First-principles data

CuAlS2–CuGaS2 mixed crystal with 10% CuGaS2 and Zn impurities at a density of 10^18.5 cm⁻³ (growth conditions: 950 °C, anion share 1, copper share 1); VASP (PBEsol with hybrid band edges); log10 dopant solubility [cm^-3]: 21.09; solute supersaturation Δμ: -0.746 eV
GaAs:Be (N_Be = 10^16.95 cm⁻³, T_growth = 750 °C, anion share = 0.6); HSE (33% exact exchange) defect and phase energies in mass action; log10 dopant solubility [cm^-3]: 19.86; solute supersaturation Δμ: -1.20 eV
CuGaSe2 grown at 950 °C (anion share 1, Cu share 0.27) with Mg at a doping level of 10^19 cm⁻³; HSE (33% exact exchange) defect energies with mass action (remark: a lower limit); log10 dopant solubility [cm^-3]: 21.50
GaAs-based mixed crystal with 40% AlAs and dopant densities of 10^19.75 beryllium and 10^19.45 tellurium atoms per cm³, grown with anion share 0.7 at 900 °C; HSE (33% exact exchange) defect energies in mass action; log10 dopant solubility [cm^-3]: 19.85; solute supersaturation Δμ: -0.0748 eV
CuBr, doped with 10^16 cm⁻³ Li, grown at 100 °C with anion share 1; VASP (PBEsol with hybrid band edges) (remark: a lower limit); log10 dopant solubility [cm^-3]: 21.50